When WC-type NbN [P-6m2] (-1.2% biaxial strain in the (10-10) plane) is calculated with DFT-PBE (remark: without LO-TO splitting), the highest optical phonon frequency at Γ is 548 cm-1.
When Ti2SiGe [P2/m] (under biaxial strain of +3% in the (001) plane) is calculated with DFT-PBE (remark: without LO-TO splitting), the highest optical phonon frequency at Γ is 310 cm-1.
When hexagonal FeSe is calculated with DFT-PBEsol (remark: without LO-TO splitting), the highest optical phonon frequency at Γ is 222 cm-1.
We ran DFT-PBE on BaBr2 [Fm-3m] (at the lattice parameters of BaCl2) (remark: without LO-TO splitting) and found that its highest optical phonon frequency at Γ is 127 cm-1.